[transition-state theory on rev-vdW-DF2//r²SCAN+rVV10 (no better than guessing on published processes)] clean Ru(0001) vs. SiOCH modelled as methylated a-SiO2 with 2.8 Si-CH3/nm² and 1.4 OH/nm², initial uptake of bis(ethylcyclopentadienyl)ruthenium after the inhibitor butylamine (100 Pa; a layer with a one-molecule gap in each cell wherever it stays), precursor pressure of 10 Pa (remark: this method missed its lab check on sticking probabilities; first steps on ideal surfaces, not a film's selectivity; one patch of a glass that a learned potential made; the slab may have a lower form; this approach missed its lab check on selectivity; uptake on Ru(0001) may be too high; uptake on SiOCH may be too high): base-10 logarithm of the uptake rate on Ru(0001) relative to SiOCH at 250 °C = 17.8, base-10 logarithm of the uptake rate on Ru(0001) relative to SiOCH at 350 °C = 15.0